Computed values

compound	space group	lab value	theory	result
Sr₂OCN₂	R3̄m	-	DFT (r2SCAN)	density 3.79 g/cm³; energy above competing phases 27 meV/atom; cohesive energy 5.56 eV/atom
Pb3CdTe4	Pm-3m	-	r2SCAN+rVV10	density 7.94 g/cm³; energy above competing phases 57 meV/atom; cohesive energy 3.02 eV/atom; states at Fermi level 0.07 per eV per atom
Rh₃ScH₃	R3m	-	DFT (r2SCAN)	density 8.44 g/cm³; energy above competing phases 11 meV/atom; cohesive energy 4.39 eV/atom; states at Fermi level 0.47 per eV per atom
arsenopyrite-type RuSbTe	P2₁/c	density = 8.87 g/cm³ (arsenopyrite type, 298 K, X-ray density)	DFT (r2SCAN)	density 8.70 g/cm³; energy above competing phases -19 meV/atom; cohesive energy 4.06 eV/atom